Q: What does transition-state theory on optB88-vdW//r2SCAN+rVV10 give for triethylaluminium adsorbed on bare tungsten(110) (surface cell area 1.13 nm², p = 10 Pa) (remark: not checked against measurements; a lower, reacted state exists)?
A: The lg θeq for molecular adsorption at 250 °C, with no reactions considered is 0.0.

Task: estimate the transition-state theory on rev-vdW-DF2//r2SCAN+rVV10 result for dichlorobis(cyclopentadienyl)hafnium adsorbed on a full inhibitor layer of acetic acid (bound by AcOH + OH* → C2H3O2* + H2O; 3.4 per nm²), less one molecule per cell, on non-crystalline SiO₂ with 4.1 surface OH groups per square nanometer (surface cell area 1.45 nm², p = 10 Pa) (remark: not checked against measurements; one patch of a glass that a learned potential made; the slab has a lower form; with estimated vibrations).
Answer: lg θeq for molecular adsorption at 250 °C, with no reactions considered -6.2

Task: estimate the transition-state theory on optB88-vdW//r2SCAN+rVV10 result for (cyclopentadienyl)trimethoxohafnium adsorbed on a full inhibitor layer of acetylacetone (enol) (bound by Hacac + NH2* → C5H7O2* + NH3; 3.4 per nm²), less one molecule per cell, on amorphous Si₃N₄ with 4.3×10¹⁴ cm⁻² NH₂ and 4.3×10¹⁴ cm⁻² NH (surface cell area 1.16 nm², p = 10 Pa) (remark: not checked against measurements; one patch of a glass that a learned potential made; the slab has a lower form; with estimated vibrations).
Answer: lg θeq for molecular adsorption at 250 °C, with no reactions considered -9.9

Task: estimate the transition-state theory on r2SCAN+rVV10 result for tricarbonyl(trimethylenemethane)ruthenium adsorbed on a full inhibitor layer of aniline (bound by aniline → C6H6N* + ½ H2; 1.9 per nm²) on bare ruthenium(0001) (surface cell area 1.57 nm², p = 10 Pa) (remark: not checked against measurements; with estimated vibrations).
Answer: lg θeq for molecular adsorption at 250 °C, with no reactions considered 0.0

Task: estimate the transition-state theory on r2SCAN+rVV10 result for MoOF4 adsorbed on a full inhibitor layer of acetic acid (bound by AcOH → C2H3O2* + ½ H2; 5.6 per nm²) on clean TiN(100) surface (surface cell area 1.78 nm², p = 10 Pa) (remark: not checked against measurements; each molecule is taken to wait as the bound ion; its electronic state is in doubt; the adsorbed precursor is ionized, so this holds only at about one per cell; with estimated vibrations).
Answer: lg θeq for molecular adsorption at 400 °C, with no reactions considered -2.5

Q: What does transition-state theory on HSE06-D3(BJ)//r2SCAN+rVV10 give for bis(cyclopentadienyl)dimethylhafnium adsorbed on a full inhibitor layer of (dimethylamino)trimethylsilane (bound by SiMe3(NMe2) + H* → SiC3H9* + C2H7N; 2.5 per nm²) on non-crystalline HfO₂ with 6.7 surface OH groups per square nanometer (surface cell area 1.19 nm², p = 10 Pa) (remark: not checked against measurements; one patch of a glass that a learned potential made; with estimated vibrations)?
A: The lg θeq for molecular adsorption at 250 °C, with no reactions considered is -6.4.

Q: What does transition-state theory on rev-vdW-DF2//r2SCAN+rVV10 give for bis(cyclopentadienyl)dihydridomolybdenum adsorbed on a full inhibitor layer of acetic acid (bound by AcOH → C2H3O* + O* + ½ H2; 3.9 per nm²), less one molecule per cell, on bare molybdenum(110) (surface cell area 1.54 nm², p = 10 Pa) (remark: not checked against measurements; with estimated vibrations)?
A: The lg θeq for molecular adsorption at 250 °C, with no reactions considered is -3.2.

Task: estimate the transition-state theory on r2SCAN+rVV10 result for AsH3 adsorbed on H-terminated Si₀.₅Ge₀.₅(100)-(2×1) (one H per dimer atom) (surface cell area 1.22 nm², p = 10 Pa) (remark: not checked against measurements; one random arrangement of the alloy).
Answer: lg θeq for molecular adsorption at 250 °C, with no reactions considered -8.9

Task: estimate the transition-state theory on rev-vdW-DF2//r2SCAN+rVV10 result for isopropoxodimethylaluminium adsorbed on a full inhibitor layer of acetylacetone (enol) (bound by Hacac + OH* → C5H7O2* + H2O; 3.6 per nm²) on non-crystalline Al₂O₃ with 7.2 surface OH groups per square nanometer (surface cell area 1.11 nm², p = 10 Pa) (remark: not checked against measurements; one patch of a glass that a learned potential made; the slab has a lower form; with estimated vibrations).
Answer: lg θeq for molecular adsorption at 250 °C, with no reactions considered -3.7

Q: What does transition-state theory on optB88-vdW//r2SCAN+rVV10 give for RuO4 adsorbed on a full inhibitor layer of methanesulfonic acid (bound by MeSO3H → CH3SO3* + ½ H2; 5.4 per nm²), less one molecule per cell, on bare copper(111) (surface cell area 1.48 nm², p = 10 Pa) (remark: not checked against measurements; the inhibitors move aside, over an unknown barrier; the reference layer relaxed to a lower form; with estimated vibrations)?
A: The lg θeq for molecular adsorption at 250 °C, with no reactions considered is 0.0.